According to DD-PBE0 on HSE06 geometries, a copper-for-gallium substitution in wurtzite GaN (No. 186) (charge 0, spin 1, about Cs symmetry, nucleus: Ga with 4 N at 1.94 to 1.96 Å, 3.19 Å from the atom with the most spin, mean of 2 alike) has a C_Q(⁶⁹Ga) of 5.38 MHz and a Voronoi atomic spin population ρ of 0.001 electrons. At the PBEsol on HSE06 geometries level, Fe on Ga's site in beta-Ga2O3 (C2/m) (charge 0, spin 5/2, on the Ga site with 6 O at a mean 2.00 Å, about Cs symmetry, nucleus: Ga with 6 O at 1.94 to 2.07 Å, 3.05 Å from the atom with the most spin, mean of 2 alike) shows a C_Q(⁶⁹Ga) of 8.64 MHz and a Voronoi atomic spin population ρ of 0.005 electrons. At the PBEsol on HSE06 geometries level, a technetium-for-gallium substitution in monoclinic GaInO4Zn (No. 10) (Ga and Zn ordered in rows, charge +3, spin 1/2, about Cs symmetry, nucleus: Ga with 4 O at 1.84 to 1.91 Å, 3.3 Å from the atom with the most spin) shows a C_Q(⁶⁹Ga) of 11.0 MHz and a Voronoi atomic spin population ρ of 0.008 electrons.